We ran r2SCAN meta-GGA on Ru4Be3Si [#123] and found that its ρ is 8.59 g/cm3, its ΔE vs. competing phases is 102 meV per atom, its atomisation energy per atom is 5.51 eV per atom and its electronic density of states at the Fermi level N(EF) is 0.78 per eV per atom.
When gupeiite (Fe3Si) is calculated with r2SCAN meta-GGA, the ρ is 7.31 g/cm3, the ΔE vs. competing phases is 15 meV per atom, the atomisation energy per atom is 4.87 eV per atom and the electronic density of states at the Fermi level N(EF) is 0.69 per eV per atom. Measurements on it find a density of 7.191 g/cm³ (single crystal, 293 K).